We ran DFT-r2SCAN on AgPb (Pm-3m) and found that its density of states within about 0.2 eV of the Fermi level is 0.348 states/eV per atom and its mean Fermi velocity is 11.39 10⁵ m/s.
When the (100) surface of NbWSi4 (C2/m) (12.1 Å film) is calculated with rSCAN, the density of states within about 0.2 eV of the Fermi level is 0.492 states/eV per atom.
When a (11-20) film of nickel arsenide (NiAs) (about 7 Å thick) is calculated with DFT-PBEsol, the density of states within about 0.2 eV of the Fermi level is 0.645 states/eV per atom.
When the (100) surface of LaNiSi (I41md) (8.4 Å film) is calculated with DFT-r2SCAN, the density of states within about 0.2 eV of the Fermi level is 0.743 states/eV per atom.
We ran DFT-PBE on Mn2NiAu (P4/mmm) and found that its density of states within about 0.2 eV of the Fermi level is 0.691 states/eV per atom, its mean Fermi velocity is 4.458 10⁵ m/s, its spin polarisation near the Fermi level is -50.16 % and its largest spin moment on one atom is 3.720 μB.
We ran DFT (LDA) on the (111) surface of Ni (Fm-3m) (10.2 Å film) and found that its density of states within about 0.2 eV of the Fermi level is 1.886 states/eV per atom, its spin polarisation near the Fermi level is -80.47 % and its largest spin moment on one atom is 0.675 μB.
We ran WC on Pt2GeSi(010) surface (Pmc21) (18.1 Å film) and found that its density of states within about 0.2 eV of the Fermi level is 0.395 states/eV per atom.
When a (100) film of ThNi (about 14 Å thick, with Zr for the outermost Th) is calculated with DFT-PBEsol, the density of states within about 0.2 eV of the Fermi level is 1.047 states/eV per atom.
We ran optB86b-vdW on a sheet of ReMoS2Se2 (C2/m) (2 layers) and found that its density of states within about 0.2 eV of the Fermi level is 0.415 states/eV per atom.
When a (100) film of titanium monosilicide (TiSi) (about 10 Å thick, with V for the outermost Si) is calculated with SCAN, the density of states within about 0.2 eV of the Fermi level is 0.948 states/eV per atom.
We ran DFT-PBEsol on the (001) surface of C54 TiSi2 (Fddd) (6.4 Å film) and found that its density of states within about 0.2 eV of the Fermi level is 0.881 states/eV per atom.
When HfNbC2 (P4/mmm) is calculated with DFT-PBE, the density of states within about 0.2 eV of the Fermi level is 0.303 states/eV per atom and the mean Fermi velocity is 6.949 10⁵ m/s.
When murashkoite (iron monophosphide) is calculated with DFT-r2SCAN (remark: not the ground state), the density of states within about 0.2 eV of the Fermi level is 0.270 states/eV per atom, the spin polarisation near the Fermi level is -31.68 % and the largest spin moment on one atom is 0.520 μB. As measured, it has an ordered moment of 0.41 μB (MnP type, for Fe, double helix).
We ran DFT-PBE on Pt2Sn3(0001) surface (P63/mmc) (19.5 Å film) and found that its density of states within about 0.2 eV of the Fermi level is 0.399 states/eV per atom.
We ran DFT-r2SCAN on a (001) film of titanium carbide (TiC) (about 13 Å thick) and found that its density of states within about 0.2 eV of the Fermi level is 0.128 states/eV per atom.
We ran PW91 on a (010) film of PdNiSi2 (about 12 Å thick (on the ordered crystal's own axes)) and found that its density of states within about 0.2 eV of the Fermi level is 0.452 states/eV per atom.